According to rev-vdW-DF2//r²SCAN+rVV10, the reaction C6H6N* + H2 → aniline + H* at a full inhibitor layer of aniline (bound by aniline + OH* → C6H6N* + H2O; 3.8 per nm²) on disordered RuO2 layer on Ru(0001), with 3.8 OH per nm² (a model of ruthenium's native oxide) (1.57 nm² cell) (remark: r2SCAN+rVV10 missed its lab check on layers' densities and losses; its electronic state is in doubt; one patch of a glass that a learned potential made) has a barrier height measured from the adsorbed state of 0.53 eV, a ΔE‡ relative to the separated reactants of 0.48 eV, a final-state energy with products adsorbed, relative to reactants at infinite separation of -1.08 eV, an energy of the separated products relative to the separated reactants of 0.72 eV and an energy required to desorb the gaseous product of 1.80 eV.
According to r²SCAN+rVV10, the reaction C5H9O2* + H2O → tBuCOOH + OH* at a full inhibitor layer of pivalic acid (bound by tBuCOOH → C5H9O2* + ½ H2; 3.8 per nm²) on bare Ru(0001) surface (1.57 nm² surface unit cell) (remark: this method missed its lab check on layers' densities and losses) has a barrier height measured from the adsorbed state of 0.86 eV, a ΔE‡ relative to the separated reactants of -0.24 eV, a final-state energy with products adsorbed, relative to reactants at infinite separation of -0.24 eV, an energy of the separated products relative to the separated reactants of 1.08 eV, an overall energy change from isolated reactants to isolated products (with annealing of the surface) of 0.81 eV and an energy required to desorb the gaseous product of 1.33 eV.
At the optB88-vdW//r²SCAN+rVV10 level, the reaction C2H3O2* + H2O → AcOH + OH* at a full inhibitor layer of acetic acid (bound by AcOH + OH* → C2H3O2* + H2O; 4.1 per nm²) on amorphous MoO3 surface bearing 4.1 OH groups per square nanometer, a model of the native oxide on Mo metal (1.46 nm² surface unit cell) (remark: r2SCAN+rVV10 missed its lab check on layers' densities and losses; from a constrained structure, not a true saddle; one patch of a glass that a learned potential made) shows a barrier height measured from the adsorbed state of 0.48 eV and a ΔE‡ relative to the separated reactants of 0.06 eV.
According to rev-vdW-DF2//r²SCAN+rVV10, the reaction Si3H8 → SiH(SiH3)2* + H* on a-HfO2 slab with 6.7 surface OH per nm² (1.19 nm² surface unit cell) (remark: r2SCAN+rVV10 missed its lab check on barriers; one patch of a glass that a learned potential made) has a barrier height measured from the adsorbed state of 1.09 eV and a ΔE‡ relative to the separated reactants of 0.44 eV.
According to r²SCAN+rVV10, the reaction HfCp(NMe2)3 → Hf(NMe2)3* + C5H5* (with further changes of bonds; HfCp(NMe2)3 = (cyclopentadienyl)tris(dimethylamido)hafnium) on bare Pnma-NiSi(010) (b < a, c) (1.13 nm² surface unit cell) (remark: this method missed its lab check on barriers; a lower path may exist; crowded by its periodic images; other bonds change too; the slab has a lower form) has a barrier height measured from the adsorbed state of 1.53 eV and a ΔE‡ relative to the separated reactants of -0.79 eV.
At the HSE06-D3(BJ)//r²SCAN+rVV10 level, the reaction C4H7O2* + H2O → nPrCOOH + OH* at a full inhibitor layer of butanoic acid (bound by nPrCOOH + OH* → C4H7O2* + H2O; 3.4 per nm²) on a-SiO2 slab with 4.1 surface OH per nm² (1.45 nm² surface unit cell) (remark: r2SCAN+rVV10 missed its lab check on layers' densities and losses; a higher saddle may lie on the way; one patch of a glass that a learned potential made; the slab has a lower form) shows a barrier height measured from the adsorbed state of 0.94 eV and a ΔE‡ relative to the separated reactants of 0.49 eV.
According to optB88-vdW//r²SCAN+rVV10, the reaction Mo(PhEt)2 → MoC8H10* + C8H10* (Mo(PhEt)2 = bis(ethylbenzene)molybdenum) on bare Cu(111) (1.48 nm² cell) (remark: r2SCAN+rVV10 missed its lab check on barriers; crowded by its periodic images; the adsorbed molecule is an ion; the path was followed in a higher electronic state; the saddle may be that of another motion) has a barrier height measured from the adsorbed state of 1.58 eV.
At the optB88-vdW//r²SCAN+rVV10 level, the reaction Si-H* + Mo(NtBu)2(NMe2)2 → Si-Mo(NtBu)2(NMe2)* + HNMe2 (Mo(NtBu)2(NMe2)2 = bis(tert-butylimido)bis(dimethylamido)molybdenum) on H-passivated Si(100)-2×1 with each dimer atom bonded to one H (2.36 nm² surface unit cell) (remark: r2SCAN+rVV10 missed its lab check on barriers; a higher saddle may lie on the way) shows a barrier height measured from the adsorbed state of 0.59 eV and a ΔE‡ relative to the separated reactants of -0.30 eV.